Calculated properties

At the QSGW level, SrAl2S4 (strontium thioaluminate) [I422, tetragonal] shows a calculated bandgap of 6.01 eV.
According to GLLB-SC, zinc-blende beryllium telluride (-0.75% [001] uniaxial strain) has a calculated bandgap of 3.06 eV. Experimentally, unstrained BeTe (F-43m) has a band gap of 2.8 eV.
At the PBEsol+DMFT level, ilmenite sodium niobate shows a calculated bandgap of 5.17 eV. As measured, NaNbO3 (Pbcm) has a band gap of 3.4 eV (approximate typical value).
At the HSEsol level, PbSn2ZnS4 [Cm, monoclinic] (+1.5% equibiaxial strain in (100)) shows a calculated bandgap of 1.40 eV.
According to DFT-PBEsol, LaPdGa3 [I4mm, tetragonal] has a calculated bandgap of 0.00 eV.
At the DFT-PBEsol level, MoAs2 (molybdenum diarsenide) [P6_3/mmc, hexagonal] (at the lattice parameters of CrAs2) shows a calculated bandgap of 0.00 eV. As measured, unstrained MoAs2 (C2/m) has a band gap of 0 eV (a metal, no gap).
At the hybrid DFT (HSE06) level, ordered Ga1.5Al0.5NP [Cm, monoclinic] shows a calculated bandgap of 0.87 eV.
According to HISS+SOC, V6PtGa [Pm-3, cubic] has a calculated bandgap of 0.00 eV.